Simulation summary

With r2SCAN meta-GGA, we obtain for Pd impurity in W (Pm-3n, #223) (remark: this method missed its lab check on differences between solutes) a Q_vac (equilibrium, from the most stable site) of 6.76 eV.